[r2SCAN] LaIrGe (space group P63/mmc), (11-20) surface, 6.4 Å film: E_surf = 1.4 J m⁻²